[HSE06@PBE] tin disulfide in No. 141: computed widest gap near the Fermi level = 2.031 eV, computed gap between filled and empty levels = 2.031 eV; vs experimental value: SnS2 (berndtite, P-3m1): band gap 2.1 eV
[r2SCANh] gallium selenide in No. 187, Cd dopant on a Ga site (CdGa) (site 1 of 2), 1 out of 16 (remark: doubtful): net spin moment of the cell = 0.500 μB, largest spin moment on one atom = 0.068 μB
[GGA-PBEsol] petříčekite (copper diselenide), (010)-oriented surface, slab thickness = 9.2 Å: mean distance to the nearest neighbour = 2.412 Å, distance between the film's outermost nuclei = 7.705 Å, shortest distance between two atoms = 2.387 Å
[GGA-PBEsol] AlNO4 (001) in No. 4, slab thickness = 7.9 Å: surface energy = -1.08 J/m²
[r2SCAN+rVV10] SnPtS4 in No. 10, neutral S antisite on the Pt site (SPt), (001) biaxial strain ε = -2.25% ({10-10} in hexagonal indices), 24-atom cell, elemental reference states (remark: doubtful: it includes the strain energy of another functional's geometry): formation energy = 2.69 eV
[r²SCAN] ordered WTe1.5S0.5, sheet: ionization energy = 4.92 eV
[PBE+D3(BJ)] ordered InSe0.5S0.5 in No. 156, sheet, 4-layer: mean distance to the nearest neighbour = 2.598 Å, height between the outermost atoms = 29.69 Å, mean spacing of the layers = 8.107 Å
[revTPSS] In3AsSb2 in P-3m1, Ge substituting for As, 1 in 4 (remark: doubtful: it includes the strain energy of another functional's geometry): substitution energy = 0.52 eV
[GGA-PBE] sodium lanthanum oxide (11-20) in No. 166, slab thickness = 5.4 Å: ionization energy = 3.35 eV
[LDA] InGaO3 in No. 194, Sn dopant on a Ga site (SnGa), 1 out of 6 (remark: doubtful: it includes the strain energy of another functional's geometry): substitution energy = 1.89 eV
[PET-OMat-S (machine-learned potential)] Fe6Co2PtNi3 in No. 38: formation energy = -0.05 eV per atom
[HSEsol] BiSb3Se3Te3 in Cm, Cl substituting for Se (next to 6 Sb), 1 in 9 (remark: doubtful): net spin moment of the cell = 0.499 μB, largest spin moment on one atom = 0.044 μB
[rev-vdW-DF2] FeB-type titanium monosilicide (100), slab thickness = 12.8 Å: work function = 3.25 eV
[MS2] 2H-tantalum disulfide (remark: doubtful): density of states within about 0.4 eV of the Fermi level = 0.601 states/eV per atom
[r2SCAN+SOC] ordered Ta0.5Nb0.5C (11-20) in No. 166, slab thickness = 7.9 Å: density of states within about 0.2 eV of the Fermi level = 0.412 states/eV per atom
[r2SCAN+D3(BJ)] BiSbTe2Se in No. 160, sheet, 1L (remark: doubtful): electron affinity = 4.63 eV